First-principles data

Task: estimate the PBEsol ΔSCF on r²SCAN+rVV10 geometries result for a surface W atom (bonded to H and 10 W, and to C and Si of the adsorbate; 0.1 Å above the adsorbate-free surface's top heavy atom) beside reacted SiMe2(NMe2)2 (split into C5H15N2Si (on W) and CH3 (on W)) on bare W(110) (coverage 0.88 per nm²) (remark: its lab check passed, but had no case like this; other products may be lower).
Answer: W 4f7/2 core-electron binding energy (CEBE) from EF on a scale anchored to one measured line 31.34 eV and W 4f7/2 relative binding energy (substrate line set to zero) -0.05 eV